Calculated properties

Compound; Space group; Method; Result
cubic Sr3Rh4Sn4; I-43m, no. 217; r²SCAN; "CIE L* 73; color coordinate a* -6; CIELAB b* 1; C*_ab 6"
orthorhombic Ba3Pd3In; Cmcm, no. 63; r²SCAN; "d_NN(Pd–In) 2.76 Å; smallest palladium–palladium separation d_min 2.89 Å; d_NN(Ba–Pd) 3.19 Å"